{"formula": "gaseous Si(SiMe3)F3⁻", "case": "doublet, anion of: trifluoro(trimethylsilyl)silane", "xc": "ωB97X-D3(BJ)", "remark": "the ion is at best metastable", "Si–Si distance [Å]": 2.422, "shortest center-to-ligand Si-F distance [Å]": 1.653, "longest Si–F distance from the central atom to a ligand [Å]": 1.675, "smallest F-Si-F angle (at the central atom) [degrees]": 95, "largest F-Si-F angle (at the central atom) [degrees]": 104, "smallest F-Si-Si angle (at the central atom) [degrees]": 97}
{"formula": "second transition state in the aqueous oxidation of the Si-Si bond of SiF2-Si on an edge of a ten-atom cage cut from silicon and capped with H, as on a (100) face (a cluster model of silicon) by HO2⁻", "case": "3 further explicit waters, etchant at 1 mol/L, multistep oxidation; at this point: Si-O forms, Si-Si breaks, O-O breaks and H transfer", "xc": "B3LYP-D4/C-PCM", "distance between the central Si and the leaving Si [Å]": 2.514, "unsigned wavenumber of the imaginary mode [cm⁻¹]": 396}
{"formula": "third transition state in the aqueous cleavage of the Si-Si bond of Si(SiH3)F2-SiH3 (a cluster model of silicon) by water (helped by HF)", "case": "3 further explicit waters, etchant at 1 mol/L, associative path; at this point: 4 H transfers", "xc": "B3LYP-D4/C-PCM", "distance between the central Si and the leaving Si [Å]": 4.151, "unsigned wavenumber of the imaginary mode [cm⁻¹]": 610}
{"formula": "first transition state in the aqueous oxidation of the Si-Si bond of Si(SiH3)2(OH)-SiH3 (a cluster model of silicon) by HO2⁻", "case": "1 further explicit water, etchant at 1 mol/L, multistep oxidation; at this point: Si-O forms", "xc": "B3LYP-D4/C-PCM", "distance between the central Si and the leaving Si [Å]": 2.346, "unsigned wavenumber of the imaginary mode [cm⁻¹]": 47, "Si···O distance for the bond being formed [Å]": 2.490, "angle between the forming bond and the leaving-group bond [deg]": 75}
{"formula": "first transition state in the aqueous cleavage of the Si-Si bond of Si(SiH3)(PH2)(OH)-SiH3 (a cluster model of silicon with phosphorus) by OH⁻", "case": "3 further explicit waters, etchant at 1 mol/L, associative path; at this point: Si-O forms", "xc": "B3LYP-D4/C-PCM", "distance between the central Si and the leaving Si [Å]": 2.341, "unsigned wavenumber of the imaginary mode [cm⁻¹]": 102, "Si···O distance for the bond being formed [Å]": 2.438, "angle between the forming bond and the leaving-group bond [deg]": 79}
{"formula": "second intermediate in the aqueous cleavage of the Si-Si bond of Si(GeH3)2(OH)-SiH3 (a cluster model of SiGe) by F⁻", "case": "3 further explicit waters, etchant at 1 mol/L, associative path; at this point: with the bond broken and a new group on the center", "xc": "B3LYP-D4/C-PCM", "distance between the central Si and the leaving Si [Å]": 4.122, "silicon–fluorine distance in the new bond [Å]": 1.646, "angle between the newly formed bond and the leaving-group bond [deg]": 100}
{"formula": "first transition state in the aqueous cleavage of the Si-Si bond of Si(OH)-Si at a corner of a ten-atom cage cut from silicon and capped with H, as on a (111) face (a cluster model of silicon) by water", "case": "3 further explicit waters, in pure water, associative path; at this point: Si-O forms and H transfer", "xc": "B3LYP-D4/C-PCM", "remark": "the vibrations don't confirm a saddle", "distance between the central Si and the leaving Si [Å]": 2.815, "Si···O distance for the bond being formed [Å]": 1.804, "angle between the forming bond and the leaving-group bond [deg]": 177}
{"formula": "first transition state in the aqueous oxidation of the Si-Si bond of Si(SiH3)2(OH)-SiH3 (a cluster model of silicon) by H2O2", "case": "1 further explicit water, etchant at 1 mol/L, multistep oxidation; at this point: Si-O forms and 2 H transfers", "xc": "B3LYP-D4/C-PCM", "distance between the central Si and the leaving Si [Å]": 2.365, "unsigned wavenumber of the imaginary mode [cm⁻¹]": 240, "Si···O distance for the bond being formed [Å]": 1.880, "angle between the forming bond and the leaving-group bond [deg]": 86}